Computed values

When InAu₂Sb (space group Pmmm, orthorhombic) is calculated with SevenNet-l3i5 (machine-learned potential) (remark: without LO-TO splitting), the highest-frequency Γ mode without LO–TO splitting is 118 1/cm.

We ran r²SCAN on Ru₂PtAl₃ (space group Cmmm, orthorhombic) (at p = 3 GPa) (remark: without LO-TO splitting) and found that its highest-frequency Γ mode without LO–TO splitting is 361 1/cm.